* fluorite-type PtSn2 [Fm-3m]: r2SCAN bare conduction-electron plasma energy E_p 5.90 eV, energy of the lowest plasmon mode 14.02 eV, absorptance averaged over the solar spectrum in the opaque limit 38 %, visible transmittance T_vis at a film thickness of 10 nm 16 %, average interband contribution to Im(ε) in the 800–2500 nm range 24
* Li2MgSiS4 [Pmn21]: r²SCAN shifted to the HSE06 gap refractive index at 589 nm for light polarized along a 2.06, n (E ∥ b, λ = 589 nm) 2.05, refractive index n in the crystallographic c direction at λ = 589 nm 2.07
* strontium ruthenium gallium boride (SrRu₂Ga₂B) [P4/mmm]: r2SCAN partial DOS of Sr 4d states at E_F per eV and Sr atom 0.26, partial DOS of Ru 4d states at E_F per eV and Ru atom 0.51, partial DOS of Ga 4s states at E_F per eV and Ga atom 0.027, partial DOS of Ga 4p states at E_F per eV and Ga atom 0.30, partial DOS of B 2p states at E_F per eV and B atom 0.12
* sodium cobalt platinum oxide (Na₂CoPt₂O₆) [C2/m]: r²SCAN+U shifted to the HSE06 gap n(589 nm, E ⊥ ab) 2.05, n (E ∥ b, λ = 589 nm) 2.42, refractive index at 589 nm for light polarized along a 2.43